Calculated properties

Al(N(CH3)2)2Cl adsorbed on the Al/Ru-terminated RuAl(110) surface; r2SCAN+rVV10//rev-vdW-DF2 (remark: the same calculation in rev-vdW-DF2 missed its lab check on binding energies; the slab's lower magnetic state isn't used); harmonic free energy of adsorption at 10 Pa (200 °C): -1.76 eV; harmonic free energy of adsorption at 10 Pa (300 °C): -1.45 eV; harmonic free energy of adsorption at 10 Pa (400 °C): -1.13 eV
CH3CH(CH3)NC(CH3)NC(CH3)CH3 on Al-terminated NiAl(100); rev-vdW-DF2 (remark: this method missed its lab check on binding energies); harmonic free energy of adsorption at 10 Pa (200 °C): -1.95 eV; harmonic free energy of adsorption at 10 Pa (300 °C): -1.62 eV; harmonic free energy of adsorption at 10 Pa (400 °C): -1.30 eV
CH2CHCCH on Rh(100); RPBE//rev-vdW-DF2 (remark: the same calculation in rev-vdW-DF2 missed its lab check on binding energies); harmonic free energy of adsorption at 10 Pa (200 °C): -1.32 eV; harmonic free energy of adsorption at 10 Pa (300 °C): -1.02 eV; harmonic free energy of adsorption at 10 Pa (400 °C): -0.72 eV
SiH3CH3 adsorbate on the Co/Si-terminated CoSi2(110) facet; rev-vdW-DF2 (remark: this method missed its lab check on binding energies; some starts fell apart, so it may be short-lived); harmonic free energy of adsorption at 10 Pa (200 °C): 0.73 eV; harmonic free energy of adsorption at 10 Pa (300 °C): 0.93 eV; harmonic free energy of adsorption at 10 Pa (400 °C): 1.13 eV
AlI adsorbed on Al/Cu-terminated η2-CuAl(001) (axes b < c < a); RPBE//rev-vdW-DF2 (remark: the same calculation in rev-vdW-DF2 missed its lab check on binding energies); harmonic free energy of adsorption at 10 Pa (200 °C): -0.36 eV; harmonic free energy of adsorption at 10 Pa (300 °C): -0.11 eV; harmonic free energy of adsorption at 10 Pa (400 °C): 0.13 eV
CH3Br adsorbed on Si-terminated ZrSi2(021) (axes c < a < b); rev-vdW-DF2 (remark: this method missed its lab check on binding energies); harmonic free energy of adsorption at 10 Pa (200 °C): 0.53 eV; harmonic free energy of adsorption at 10 Pa (300 °C): 0.76 eV; harmonic free energy of adsorption at 10 Pa (400 °C): 0.97 eV
CH3 adsorbed on Al-terminated Ni2Al3(10-11); RPBE//rev-vdW-DF2 (remark: the same calculation in rev-vdW-DF2 missed its lab check on binding energies); harmonic free energy of adsorption at 10 Pa (200 °C): -1.09 eV; harmonic free energy of adsorption at 10 Pa (300 °C): -0.87 eV; harmonic free energy of adsorption at 10 Pa (400 °C): -0.64 eV
CH3CCH adsorbed on Al-terminated D023-ZrAl3(110); r2SCAN+rVV10//rev-vdW-DF2 (remark: the same calculation in rev-vdW-DF2 missed its lab check on binding energies); harmonic free energy of adsorption at 10 Pa (200 °C): -1.29 eV; harmonic free energy of adsorption at 10 Pa (300 °C): -1.03 eV; harmonic free energy of adsorption at 10 Pa (400 °C): -0.76 eV
cyclo[C(CHCH3)CHCHCHCH] on the mixed Ni/Si-terminated (010) surface of NiSi (b < a < c setting); optB88-vdW//rev-vdW-DF2 (remark: the same calculation in rev-vdW-DF2 missed its lab check on binding energies); harmonic free energy of adsorption at 10 Pa (200 °C): -1.48 eV; harmonic free energy of adsorption at 10 Pa (300 °C): -1.16 eV; harmonic free energy of adsorption at 10 Pa (400 °C): -0.85 eV